DFT results

orthorhombic Be2As2O7 (1 0 0) surface (Cmmm); DFT (PBEsol); surface energy 0.46 J/m²
hexagonal Hg2Te (P6/mmm); r2SCAN+rVV10; volume 28.8 Å³ per atom
orthorhombic Nb5N4 (Pmn2_1); r2SCAN meta-GGA; volume 11.6 Å³ per atom
orthorhombic V2Pd4Cu (Immm); r2SCAN meta-GGA; density 9.95 g/cm³; energy above competing phases 6 meV/atom; cohesive energy 4.50 eV/atom; states at Fermi level 0.54 per eV per atom
Zn3NiS5 (P21); r2SCAN+rVV10; density 4.20 g/cm³; energy above competing phases 79 meV/atom; cohesive energy 3.54 eV/atom; states at Fermi level 0.04 per eV per atom
tetragonal Ce2YH6 (I4/mmm); HSE06 hybrid DFT; theoretical band gap 0.00 eV
rhombohedral Y9Sb7O24 (R3m); r2SCAN meta-GGA; density 5.46 g/cm³; energy above competing phases 42 meV/atom; cohesive energy 5.90 eV/atom
orthorhombic Nb8Ge (Fmmm); r2SCAN+DMFT at 600 K with a fixed double counting, paramagnetic; paramagnet's gap by DMFT 0.0 eV; mass enhancement by DMFT 1.10; electronic heat capacity coefficient γ by DMFT, per formula unit 19.8 mJ/(mol K²); largest instantaneous local moment along one axis by DMFT 1.72 μB; paramagnet's largest lasting local moment along one axis by DMFT 0.10 μB